{"compound": "trigonal Li5In4", "space_group": "P-3m1", "method": "DFT-r2SCAN", "calculated bandgap energy [eV]": 0.00}
{"compound": "monoclinic TiIrSi2", "space_group": "P2_1/m", "system": "(001) slab, 12.0 Å film", "method": "DFT-PBE", "remark": "doubtful: it includes the strain energy of another functional's geometry", "specific surface energy [J m⁻²]": 1.78}
{"compound": "tetragonal MoWSe6", "space_group": "P4cc", "method": "GFN1-xTB (tight binding)", "mean atomic volume [A^3/atom]": 26.3}
{"compound": "Hf2Zr2WC5", "space_group": "R-3m", "system": "N substituting for C (next to 6 Zr), 20% N", "method": "DFT-PBE", "density of states within about 0.4 eV of the Fermi energy [states/eV per atom]": 0.264}
{"compound": "trigonal SnSiC2", "space_group": "P3m1", "system": "Ga_Si (site 4 of 4), 8.33% Ga", "method": "DFT-PBEsol", "remark": "doubtful", "total magnetic moment per cell [μ_B]": 0.002, "max. atomic spin moment ms [μ_B]": 0.000}
{"compound": "rhombohedral Y2Al3N5", "space_group": "R-3m", "system": "neutral v_Y, 40-atom cell, from the pure elements", "method": "DFT-PBEsol", "E_f [eV]": 7.23}
{"compound": "orthorhombic In2AlP2Sb", "space_group": "Imm2", "method": "DFT-PBEsol", "remark": "without LO-TO splitting", "highest Γ-point phonon frequency [cm^-1]": 367}
{"compound": "tetragonal Ga2AlBi3", "space_group": "I-4m2", "method": "MACE-MPA-0 (machine-learned potential)", "elastic stiffness constant C44 [GPa]": 23.68}
{"compound": "CsNa2BO3", "space_group": "Pmmn", "system": "(100) surface, 11.7 Å film", "method": "PBE+D3(BJ)", "IP [eV]": 3.97}
{"compound": "2H-SnS2", "space_group": "P-3m1", "method": "PBE+D3(BJ)", "mean atomic volume [A^3/atom]": 22.5}
{"compound": "triclinic Si10GeCSn8", "space_group": "P1", "method": "DFT-PBE", "enthalpy of mixing ΔH_mix from the Cm end members Si5GeSn4 and Si5CSn4 [meV atom⁻¹]": 12.18}
{"compound": "rhombohedral In2SeS", "space_group": "R3m", "system": "P_S (site 1 of 2), 1 in 8", "method": "r2SCAN+D3(BJ)", "substitutional energy [eV]": 2.07}